First-principles data

substitutional P at the Σ5(310)[001] symmetric tilt grain boundary in fcc Cu, 1 P atom per 0.20 nm² of GB, loaded normal to the GB at 0 K, lateral dimensions fixed, 40-site bicrystal, minimum width 3.6 Å, GB spacing 12 Å, strain relative to the clean bicrystal length, tension positive by DFT (PBEsol) (remark: not fully relaxed) -> normal stress at 21% strain 8.7 GPa